Computed values

When the band of the O-H stretch of OH bonded to Hf (one mode per cell) at the reacting site after the step Hf-O-H* + HfCl4 → Hf-O-HfCl3* + HCl (earlier: HfCl4 binds at O-H and loses Cl as HCl, then H2O replaces the grafted group's Cl with OH, releasing HCl (three times)) on α-cristobalite SiO2(101) with 4.9 single silanols per nm² (1.6 nm² cell) is calculated with DFT (PBEsol) (remark: such values missed their lab check in r2SCAN+rVV10; the product may have lower forms), the harmonic wavenumber is 3755 cm-1.
We ran DFT (r2SCAN) on C on N's site next to C on Si's site in beta-Si3N4 [P63/m] (charge 0, Cs symmetry, local vibrational mode: the 2nd highest of 3, mainly a stretch of N-C, in a phonon gap) (remark: its lab check passed, but had no case like this; may lie within the host's longitudinal optical band) and found that its harmonic wavenumber is 766 cm-1, its harmonic wavenumber (¹³C in place of ¹²C at both of the defect's C) is 759 cm-1 and its harmonic wavenumber (¹⁵N in place of ¹⁴N at an N 1.55 Å from the defect's C) is 756 cm-1.
We ran DFT (r2SCAN) on the As_{Si}–N_{i} complex in silicon (charge 0, Cs symmetry, local vibrational mode: the highest of 3) and found that its harmonic wavenumber is 1005 cm-1, its harmonic wavenumber (64-site cell, one k-point) is 1009 cm-1 and its harmonic wavenumber (¹⁵N in place of ¹⁴N at the defect's N) is 978 cm-1.
When gaseous GeOCl (name: chlorooxogermanium) is calculated with ωB97X-D3(BJ), the harmonic wavenumber (mode 1 of 3 in ascending order) is 156 cm-1, the harmonic wavenumber (mode 2 of 3 in ascending order) is 407 cm-1 and the harmonic wavenumber (mode 3 of 3 in ascending order) is 828 cm-1.
When the Mg_{Hf}–N_{O} complex in monoclinic hafnia (charge +2, at a 3-fold site of O, C1 symmetry, local vibrational mode: the 2nd highest of 2, an asymmetric O-N-O stretch) is calculated with RPBE at r²SCAN's lattice (remark: its lab check passed, but had no case like this), the harmonic wavenumber is 865 cm-1.
When the band of the bend of OH bonded to three Zn (the lower in wavenumber of 2 such; one mode per cell) at the reacting site after the step O-H* + SiMe3(NMe2) → O-SiMe3* + HNMe2 on hydroxylated wz-ZnO(0001) with 5.6 OH per nm² in bridging positions (computational cell 1.1 nm² in area) is calculated with r²SCAN+rVV10 (remark: such values missed their lab check in r2SCAN+rVV10; the slab has an unscreened polarization field; the product may have lower forms), the harmonic wavenumber is 519 cm-1 and the harmonic wavenumber with D in place of H is 402 cm-1.
When gaseous CoBr3⁻ (quartet, anion of: cobalt tribromide) is calculated with ωB97X-D3(BJ), the harmonic wavenumber (mode 1 of 6 in ascending order) is 59 cm-1, the harmonic wavenumber (mode 2 of 6 in ascending order) is 60 cm-1, the harmonic wavenumber (mode 3 of 6 in ascending order) is 90 cm-1, the harmonic wavenumber (mode 4 of 6 in ascending order) is 186 cm-1, the harmonic wavenumber (mode 5 of 6 in ascending order) is 296 cm-1 and the harmonic wavenumber (mode 6 of 6 in ascending order) is 296 cm-1.
When P on Ge's site next to interstitial H in zinc-blende SiGe [F-43m] (an ordered alloy, charge 0, C3v symmetry, local vibrational mode: the highest of 4, mainly a stretch of Si-H) is calculated with RPBE at r²SCAN's lattice, the harmonic wavenumber (64-site cell, one k-point) is 1708 cm-1.
We ran DFT (PBEsol) on the band of the bend of OH bonded to two Al (the 3rd highest in wavenumber of 3 such; one mode per cell) at the reacting site after the step O-H* + SiMe3(NMe2) → O-SiMe3* + HNMe2 on hydroxyl-terminated α-Al2O3(0001) (15.3 μ-OH/nm²) (computational cell 1.4 nm² in area) (remark: such values missed their lab check in r2SCAN+rVV10; the product may have lower forms; less sure, as it couples to atoms that were held) and found that its harmonic wavenumber is 777 cm-1.
We ran ωB97X-D3(BJ) on gaseous HfFCl⁺ (doublet, cation of: chlorofluorohafnium) and found that its harmonic wavenumber (mode 1 of 3 in ascending order) is 143 cm-1, its harmonic wavenumber (mode 2 of 3 in ascending order) is 459 cm-1 and its harmonic wavenumber (mode 3 of 3 in ascending order) is 738 cm-1.
When the band of the rock of CH3 bonded to Si (mixed with the wag of SiH2 bonded to C and Ge; 2 modes per cell) at the reacting site after the step SiH3CH3(g) → SiH2CH3* + H* (at two bonded surface atoms (bare Ge and bare Ge)) on Ge(110) slab with H atoms on the remaining surface sites (computational cell 1.4 nm² in area) is calculated with rev-vdW-DF2 (remark: the product may have lower forms), the harmonic wavenumber (intensity-weighted mean) is 834 cm-1.
When a Si_{N} center in gallium(III) nitride (charge 0, Cs but nearly C3v symmetry, local vibrational mode: the 2nd highest of 3, in a phonon gap) is calculated with PBEsol at r²SCAN's lattice (remark: its lab check passed, but had no case like this), the harmonic wavenumber is 435 cm-1.